DFT results

* an O dangling bond (backed by two Al) with added H near the interface of amorphous Al2O3 on monolayer MoS2, 1.7 Å into the amorphous Al2O3 from interface 1: HSE06+D3(BJ) (remark: one site in one model; a lower structure may be missing; not checked against measurements) binding energy (positive if bound) relative to interstitial H 6.5 Å into the amorphous Al2O3 (Fermi level at the VBM of monolayer MoS2) 1.34 eV, binding energy (positive if bound) relative to interstitial H 6.5 Å into the amorphous Al2O3 (Fermi level at mid-gap of monolayer MoS2) 1.49 eV, binding energy (positive if bound) relative to interstitial H 6.5 Å into the amorphous Al2O3 (Fermi level at the CBM of monolayer MoS2) 1.49 eV